First-principles data

| crystal | system | theory | remark | result |
|---|---|---|---|---|
| vacuum-separated Hf₀.₅Zr₀.₅O₂ (111) slab containing 6 cation layers and constructed from the monoclinic structure (space group P21/c) | Hf and Zr in alternate planes, bare | one-shot HSE06 on r²SCAN+rVV10 orbitals and geometries | not checked against measurements | surface formation energy (mean of both faces) 1.29 J/m²; ΔE_tot w.r.t. the bulk P21/c phase 330.0 meV per cation |
| vacuum-separated HfO₂ (101) slab containing 8 cation planes and constructed from the non-centrosymmetric orthorhombic structure (space group Pca2_1) | polar axis c, with 1 × (NH2⁻ added on the positive face and H⁺ added on the negative face) per 36 Å² cell | HSE06 on r²SCAN+rVV10 geometries | not checked against measurements | surface formation energy (mean of both faces, relative to the crystal and free NH3 at 0 K) 1.39 J/m²; total energy referenced to the bulk monoclinic (P21/c) crystal and isolated NH₃ molecules at T = 0 K 467.5 meV per cation; total energy of the corresponding bulk phase relative to the bulk m-phase (P21/c) 72.4 meV per cation; reaction energy relative to the bare film per pair of charges added to the surfaces, with uptake of NH₃ (negative if favorable) -2.417 eV |
| a free-standing (010) film of 4 cation layers cut from polar orthorhombic (Pca21) ZrO2 | polar axis c, with 2 H2O taken up on each face per 27 Å² cell | r²SCAN on r²SCAN+rVV10 geometries | the same calculation in r2SCAN+rVV10 missed its lab check; it may have no barrier to the lower form; only metastable | surface formation energy (mean of both faces, relative to the crystal and free H2O at 0 K) -0.17 J/m²; average adsorption energy E_ads per H₂O molecule, referenced to the clean slab (negative if favourable) -1.681 eV |